First-principles data

## SiMeCl3 adsorbed on bare TiN(100), coverage 0.86 per nm², reacted: split into SiCH3Cl2 (on Ti) and Cl (on Ti), 1 Si-Cl bond opened
r²SCAN+rVV10 results
remark: this method missed its lab check; other products may be lower
reactive chemisorption energy, gas-phase reference (negative = exothermic): -2.44 eV